DFT results

At the HSE06 on r2SCAN geometries level, InGaZnO4 (R3m) with Pb on 25% of the Ga sites (3.1×10²¹ cm⁻³) (crystal with Ga and Zn in separate layers, periodic array of neutral dopants, at the undoped r2SCAN lattice, no spin-orbit coupling) (remark: not checked against measurements; its carriers are neither clearly free nor bound) shows a calculated mean energy of the majority-spin Pb s level in the gap relative to the VBM of 2.47 eV, a calculated onset of the majority-spin Pb s-derived gap state above the VBM of 2.29 eV, a calculated maximum energy of the majority-spin Pb s-derived gap states above the VBM of 2.71 eV, a fractional occupation of the majority-spin Pb s level within the gap of 96 % and a localisation on Pb of the majority-spin Pb s defect level in the gap of 38 %.